We ran r²SCAN+D3(BJ) on Al5GaSe6 in Cm, #8 and found that its formation energy is -0.79 eV/atom.
When HfNi7As2 in I4/mmm, #139 is calculated with DFT (r2SCAN), the density of states within about 0.2 eV of the Fermi level is 0.495 states/eV per atom.
When the (10-10) surface of SnGe in P63/mmc (11.2 Å film, hydrogen-capped) is calculated with optB88-vdW (remark: doubtful: it includes the strain energy of another functional's geometry), the surface energy relative to the bulk and H2 molecules is 0.505 J/m².
When MnV2B4 in Imm2, #44 is calculated with BEEF-vdW (remark: doubtful: it includes the strain energy of another functional's geometry), the energy of mixing from Mn3B4 and V3B4 in the Immm structure is -11.02 meV/atom.
We ran hybrid DFT (HSE06) on Mg4RhNi in P4/mmm, #123 (remark: doubtful) and found that its density of states within about 0.2 eV of the Fermi level is 0.327 states/eV per atom.
We ran BEEF-vdW on a Ta2Ni2GeSi(010) slab in Pmc2_1, #26 (14.1 Å thick film) and found that its density of states within about 0.2 eV of the Fermi level is 0.765 states/eV per atom.
We ran DFT (PBEsol) on the V_N^0 defect (next to 1 Ti) in Ba2ZrTiN4 in P4mm, #99 (32-atom simulation cell) (remark: doubtful) and found that its net spin moment of the cell is 0.443 μB and its largest spin moment on one atom is 0.070 μB.
We ran DFT (r2SCAN) on Mg4ZnCdO6 in C2, #5 (remark: doubtful: it includes the strain energy of another functional's geometry) and found that its energy of mixing from Mg2ZnO3 and Mg2CdO3 in the C2/c structure is 9.988 meV/atom.
When the Sb_Ga^0 defect (site 5 of 5) in Ga5Al2As4Sb3 in P1, #1 (42-atom simulation cell) is calculated with DFT (PBEsol) (remark: doubtful), the net spin moment of the cell is 0.311 μB and the largest spin moment on one atom is 0.039 μB.
When a PtNi2Ag3O6(010) slab in C2/m, #12 (13.5 Å thick film) is calculated with hybrid DFT (HSE06), the calculated band gap is 0.00 eV.
We ran hybrid DFT (HSE06) on the As_Se defect (4-fold site) in Sn2HgSe3 in C2/c, #15 (substitution level 1/12) and found that its calculated widest gap near the Fermi level is 0.333 eV and its calculated gap between filled and empty levels is 0.000 eV.
When a neutral Sn interstitial in Nb4B2SnP in P-6m2 (32-atom cell) is calculated with SOGGA, the density of states within about 0.4 eV of the Fermi level is 0.441 states/eV per atom.
When the V_Pd^0 defect (14-fold site) in Pd3Au2In2 in R-3m, #166 (28-atom supercell, referenced to the pure elements) is calculated with r²SCAN+SOC (remark: doubtful: it includes the strain energy of another functional's geometry), the formation energy is 1.09 eV.
When the Vac_V^0 defect in K2BaMnV2O8 in P-3m1, #164 (28-atom supercell, referenced to the pure elements) is calculated with DFT (r2SCAN) (remark: doubtful), the formation energy is 9.71 eV.
We ran r²SCAN+rVV10 on NbCoAl5 in P4/mmm, #123 and found that its density of states within about 0.4 eV of the Fermi level is 0.449 states/eV per atom.
We ran PET-OMAD-S (machine-learned potential) on the Au_Ag defect in W4Ag in I4/m, #87 (substitution level 1/5) and found that its substitution energy is -0.71 eV.
We ran MACE-MPA-0 (machine-learned potential) on the S_Te defect (site 1 of 3) in hafnium tritelluride in P2_1/m, #11 (substitution level 1/24) (remark: doubtful: it includes the strain energy of another functional's geometry) and found that its substitution energy is -0.60 eV.
We ran DFT (r2SCAN) on a Mg5TiIr6(001) slab in Immm, #71 (13.0 Å thick film) and found that its surface energy is 1.83 J/m2.
When Ti5In4Ga in P4/mmm, #123 is calculated with vdW-DF3-opt2, the calculated band gap is 0.00 eV.
When Ti5Sn in Cmmm, #65 is calculated with hybrid DFT (HSE06) (remark: doubtful: it includes the strain energy of another functional's geometry), the formation energy is -0.20 eV/atom.
We ran mBEEF on the Sn_Al defect in BeLa3AlS7 in P6_3, #173 (substitution level 1/4) and found that its calculated widest gap near the Fermi level is 1.340 eV and its calculated gap between filled and empty levels is 0.331 eV.
We ran DFT (PBEsol) on BeOsSi in I4mm, #107 and found that its hole mass (harmonic mean over directions) is 0.309 m_e, its shear modulus (Hill average) is 201.2 GPa, its Young's modulus (Hill average) is 477.5 GPa, its elastic constant C11 is 475.6 GPa and its elastic constant C12 is 139.2 GPa.
In the lab, ZnS (cubic, F-43m) shows an electron affinity of 3.9 eV (298 K). When the (11-20) surface of 15R-ZnS in R3m (7.6 Å film) is calculated with DFT-LDA, the electron affinity is 3.69 eV.
When TiSnS4 in P21/c is calculated with hybrid DFT (HSE06) (remark: doubtful: it includes the strain energy of another functional's geometry), the formation energy is -0.65 eV/atom.